Computed values

Calculations on Ti substituting for V in Mg2VNi9 (P4/mmm) (1 in 4) with DFT-r2SCAN yield a net magnetic moment of the simulation cell (spin only) of 9.825 Bohr magnetons and a largest on-site spin moment of 0.562 Bohr magnetons.
With BEEF-vdW, we obtain for the (100) surface of tetragonal YRhBi₂ (#129) (slab thickness = 4.5 Å) (remark: doubtful: it includes the strain energy of another functional's geometry) a surface energy σ of 0.5 J/m².